Calculated properties

rev-vdW-DF2 run on β-Ga2O3, clean (010) surface, ordered monolayer of the phosphonic acid C4H11O3P (R-PO(OH)2 → RPO3H* + H*, R = butyl, H* on a surface anion), surface density 2.91 molecules per nm², 2 in each cell (remark: this kind of calculation missed its lab check; such tilts were far too large; protons moved, so the layer isn't quite the equation's product; includes a rearrangement of the surface) finished: average tail tilt angle from the surface normal = 59 degrees
rev-vdW-DF2 run on clean iridium (111) surface, ordered monolayer of the phosphonic acid C11H23O3P (R-PO(OH)2 → RPO3H* + ½ H2, R = undec-10-enyl), surface density 4.49 molecules per nm², 2 in each cell (remark: this kind of calculation missed its lab check; such tilts were far too large) finished: average tail tilt angle from the surface normal = 40.5 degrees
rev-vdW-DF2 run on clean molybdenum (110) surface, ordered monolayer of the sulfonic acid C6H6O3S (R-SO3H → RSO3* + ½ H2, R = phenyl), surface density 4.77 molecules per nm², 2 in each cell (remark: this kind of calculation missed its lab check; such tilts were far too large) finished: average tail tilt angle from the surface normal = 4 degrees
rev-vdW-DF2 run on bare tetragonal SrTiO3(001), SrO-ended, ordered monolayer of the phosphonic acid C10H6F17O3P (R-PO(OH)2 → RPO3H* + H*, R = 1H,1H,2H,2H-perfluorodecyl, H* on a surface anion), surface density 2.2 molecules per nm², 2 in each cell (remark: this kind of calculation missed its lab check; such tilts were far too large; protons moved, so the layer isn't quite the equation's product; includes a rearrangement of the surface) finished: average tail tilt angle from the surface normal = 55.5 degrees
rev-vdW-DF2 run on bare ZrN(100), ordered monolayer of the thiol C12H26S (R-SH → RS* + ½ H2, R = dodecyl), 3.82 molecules per nm², 2 per cell (remark: this kind of calculation missed its lab check; such tilts were far too large) finished: average tail tilt angle from the surface normal = 49.5 degrees
rev-vdW-DF2 run on clean wurtzite ZnO(10-10) slab, ordered monolayer of the sulfonic acid C18H38O3S (R-SO3H → RSO3* + H*, R = octadecyl, H* on a surface anion), surface density 2.39 molecules per nm², 2 in each cell (remark: this kind of calculation missed its lab check; such tilts were far too large) finished: average tail tilt angle from the surface normal = 64 degrees